Computed values

formula; case; functional; remark; result
borophosphosilicate glass (BPSG) with 3 B and 2 P atoms per 14 Si atoms (Si28B6P4O75 cell); reaction B-O + HBr → B-Br + H-O of one molecule with one B-O bond, at one 1.36 Å bond picked as typical, with the attacked B bonded to 3 O, and the leaving O to 1 B and 1 Si at an angle of 137° to the bond; PBE0-D3(BJ) on r²SCAN+rVV10 geometries; "barely checked against measurements; the glass is a bond-switching model; probably about 0.2 eV too low, to judge by coupled cluster on molecules; the attacked bond doesn't fully break"; "reaction barrier measured from the free molecule and the empty glass 1.24 eV; activation energy relative to the molecule's lowest-energy state next to the bond 1.09 eV"
a-SiC:H with 42 at.% H (modeled as Si40C44H60); reaction Si-H + HBr → Si-Br + H2 of one molecule with one Si-H bond, lowest found in a search over such bonds; r²SCAN on r²SCAN+rVV10 geometries; "barely checked against measurements; the glass is a bond-switching model; probably about 0.2 eV too low, to judge by coupled cluster on molecules"; reaction barrier measured from the free molecule and the empty glass 0.78 eV
a-HfSiO4; reaction Hf-O + CH3OH → Hf-OCH3 + H-O of one molecule with one Hf-O bond, at one 2.19 Å bond picked as typical, with the attacked Hf bonded to 7 O, and the leaving O to 1 Si and 2 Hf at angles of 87° and 136° to the bond; r²SCAN+rVV10; "barely checked against measurements; a learned potential made the glass; other bonds change too; probably about 0.2 eV too low, to judge by coupled cluster on molecules; the search is unsure in glasses with a metal; the attacked bond doesn't fully break"; reaction barrier measured from the free molecule and the empty glass 1.83 eV
hydrogenated a-Si containing 10 atomic percent hydrogen (represented by H12Si108); reaction Si-Si + H2S → Si-SH + H-Si of one molecule with one Si-Si bond, at one 2.39 Å bond picked for a low transition state, with the attacked Si bonded to 4 Si, and the leaving Si to 4 Si at angles of 94°, 120° and 124° to the bond; r²SCAN+rVV10; "barely checked against measurements; a learned potential made the glass; other bonds change too; some cells of the glass have a lower form; probably about 0.2 eV too low, to judge by coupled cluster on molecules"; reaction barrier measured from the free molecule and the empty glass 0.79 eV